Computed values

Within r²SCAN, tetragonal Ag3PdTi8 (#123) is found to have a field gradient Vzz (Pd) of -3.94 ×10²¹ V/m², a field gradient's asymmetry (Pd) of 0.00, a quadrupole coupling size (Pd) of 62.9 MHz and a highest NQR line (Pd) of 18.9 MHz.
orthorhombic AlZn2CuIr2Zr3 (#38) was studied in r²SCAN, where its field gradient Vzz (Cu) equals 3.30 ×10²¹ V/m², its field gradient's asymmetry (Cu) equals 0.39, its quadrupole coupling size (Cu) equals 17.5 MHz, its highest NQR line (Cu) equals 8.99 MHz, its field gradient Vzz (Zn) equals 2.54 ×10²¹ V/m² and its field gradient's asymmetry (Zn) equals 0.66.
BaPaPO2 (P4mm) was studied in r²SCAN, where its field gradient Vzz (Ba) equals 15.0 ×10²¹ V/m², its field gradient's asymmetry (Ba) equals 0.00, its quadrupole coupling size (Ba) equals 85.6 MHz, its highest NQR line (Ba) equals 42.8 MHz, its field gradient Vzz (Pa) equals 36.3 ×10²¹ V/m² and its field gradient's asymmetry (Pa) equals 0.00.
tetragonal In4PdNi (#140) was studied in r²SCAN, where its field gradient Vzz (Ni) equals -0.76 ×10²¹ V/m², its field gradient's asymmetry (Ni) equals 0.00, its quadrupole coupling size (Ni) equals 2.97 MHz, its highest NQR line (Ni) equals 1.48 MHz, its field gradient Vzz (Pd) equals -3.09 ×10²¹ V/m² and its field gradient's asymmetry (Pd) equals 0.00.
Within r2SCAN+rVV10, monoclinic MgCe2Rb2Se6 (#12) is found to have a field gradient Vzz (Rb) of -4.92 ×10²¹ V/m², a field gradient's asymmetry (Rb) of 0.02, a quadrupole coupling size (Rb) of 15.9 MHz, a highest NQR line (Rb) of 7.94 MHz, a field gradient Vzz (Ce) of 6.04 ×10²¹ V/m² and a field gradient's asymmetry (Ce) of 0.03.
C18H12Cl2N2O (P-1) was studied in r2SCAN+rVV10, where its field gradient Vzz (O) equals -17.5 ×10²¹ V/m², its field gradient's asymmetry (O) equals 0.21, its quadrupole coupling size (O) equals 10.8 MHz and its highest NQR line (O) equals 3.22 MHz.
Within r²SCAN, tetragonal Co2Ca4BaN4 (#130) is found to have a field gradient Vzz (N) of 2.09 ×10²¹ V/m², a field gradient's asymmetry (N) of 0.80, a quadrupole coupling size (N) of 1.03 MHz and a highest NQR line (N) of 0.981 MHz.
Within r²SCAN, monoclinic NbAcRa2O6 (#12) is found to have a field gradient Vzz (Ra) of -10.1 ×10²¹ V/m², a field gradient's asymmetry (Ra) of 0.89, a field gradient Vzz (Ac) of -10.8 ×10²¹ V/m², a field gradient's asymmetry (Ac) of 0.67, a field gradient Vzz (Nb) of -0.59 ×10²¹ V/m² and a field gradient's asymmetry (Nb) of 0.83.